DFT results

TiNb2 (I4/mmm) was studied in DFT (r2SCAN), where its DOS at E$_{F}$ equals 1.88 per eV per atom.

Within hybrid DFT (HSE06), rhombohedral KGdSeS (R3m) is found to have a computed E$_{gap}$ of 2.9 eV.

Within r2SCAN+rVV10, K2Ag2PuTe4 (C2/m) is found to have a valence-band separation E$_{v1}$ − E$_{v2}$ within the VBM spin channel of 0.17 eV.

monoclinic Ag$_{3}$RuBr$_{7}$ (Cm) was studied in r2SCAN+rVV10, where its DOS at E$_{F}$ equals 0.11 per eV per atom.